r²SCAN run on O migration along a Σ3 [1-10](112) symmetric tilt boundary of bcc-Mo (remark: this method missed its lab check) finished: ΔE for moving the solute from its most stable bulk Mo site to the segregation site (negative = downhill) = -1.63 eV